First-principles data

Fe(SeO3)F in P21/c, (100) surface, ending in O over FeO
functional: r2SCAN+U
local moment on the iron atoms nearest the surface: 3.76 μ_B

chalcopyrite silver aluminum disulfide in I4̄2d
functional: r2SCAN meta-GGA
formation enthalpy: -0.91 eV/atom